We ran r²SCAN ΔSCF on r²SCAN+rVV10 geometries on an O atom (in C5H8InO3; bonded to H and In; accepting an H bond from O) of the adsorbed product of the step O-In(acac)2* + H2O → O-In(OH)(acac)* + Hacac (earlier: In(acac)3 binds at O-H and loses acac as Hacac) on amorphous InGaZnO4 with a surface OH density of 6.9 nm⁻² (at a coverage of 0.86/nm²) (remark: its lab check passed, but had no case like this; one small patch, and a learned potential made the glass; the surface is metastable, as it has a lower form; the product may have lower forms) and found that its core-level O 1s binding energy (from the vacuum level of the adsorbate-free surface, calibrated to one measured line) is 535.90 eV, its core-level O 1s binding-energy shift (relative to the substrate's own line) is 1.35 eV, its initial-state part of the O 1s shift (relative to the substrate's own line) is -0.18 eV and its final-state (screening) part of the O 1s shift (relative to the substrate's own line) is 1.53 eV. When the reaction N-GaEt2* + NH3 → N-GaEt(NH2)* + C2H6 (co-reactant's ligand exchange; following N-H* + GaEt3 → N-GaEt2* + C2H6; the grafted Ga is bonded to one N and one NH2 of the surface) on β-Si3N4(0001) surface with 6.0 NH2/nm² and 6.0 NH/nm² (1.50 nm² surface cell) is calculated with r²SCAN+rVV10 (remark: this method missed its lab check on barriers), the activation barrier (from the adsorbed state) is 1.54 eV, the transition-state energy (relative to the separated reactants) is 1.10 eV and the reverse barrier (from an intermediate) is 2.42 eV. When the aqueous cleavage of the Si-N bond of Si(OPO(OH)2)(OH)2-NHSiH3 (a cluster model of nitride in phosphoric acid) by acid hydrolysis with H3O⁺ (microsolvated by 3 extra waters, 1 mol/L etchant, associative route) is calculated with PBE0-D3(BJ)/SMD//B3LYP-D4 (remark: this method missed its lab check), the Gibbs energy of the reactant complex relative to the separated reactants (25 °C) is 4.2 kJ/mol, the Gibbs energy of the first transition state relative to the separated reactants (Si-O forms, 25 °C) is 20.8 kJ/mol, the Gibbs energy of the first intermediate relative to the separated reactants (adduct, 25 °C) is 0.1 kJ/mol, the Gibbs energy of the second transition state relative to the separated reactants (H transfer, 25 °C) is 3.7 kJ/mol, the Gibbs energy of the second intermediate relative to the separated reactants (adduct, 25 °C) is -2.6 kJ/mol and the Gibbs energy of the third transition state relative to the separated reactants (Si-N breaks, 25 °C) is 14.8 kJ/mol. We ran optB88-vdW//rev-vdW-DF2 on the reaction PCH3* → CH3* + P* on Al-terminated θ-CuAl2(001) (remark: not checked against measurements) and found that its reaction energy (each species adsorbed separately) is -0.54 eV. When perovskite-type AgTaO3 (fully relaxed, space group R-3c, pseudocubic a ≤ b ≤ c, single-domain response at constant strain, 0 K) is calculated with r²SCAN+rVV10 with PBEsol's Born charges and ε∞ (remark: this method missed its lab check; the soft mode is very sensitive to the pseudopotentials), the static permittivity along a is 220, the static permittivity along b is 220 and the static permittivity along c is 222. We ran HSE06-D3(BJ)//r²SCAN+rVV10 on the reaction SnCl4 → SnCl3* + Cl* (opening one of the surface's Si-Si bonds) on Si(110), with one H on each top Si atom (1.25 nm² cell) (remark: not checked against measurements) and found that its reaction energy (from the separated reactants to the adsorbed products) is 0.16 eV. We ran r²SCAN ΔSCF on r²SCAN+rVV10 geometries on a C atom (bonded to 3 H and S) of intact adsorbed MeSH on bare W(110) surface (at a coverage of 0.88/nm²) (remark: its lab check passed, but had no case like this; at best metastable, as a reacted form is lower) and found that its core-level C 1s binding energy (from the Fermi level, calibrated to one measured line) is 285.01 eV. When Sb on Ta's site at the coherent twin boundary on (112) in Ta in Im-3m (after sliding sideways from the ideal structure) is calculated with PBEsol on r²SCAN geometries (remark: not checked against measurements; the reference site may not be converged), the segregation energy (on the site nearest the fault plane, negative if bound) is -0.130 eV.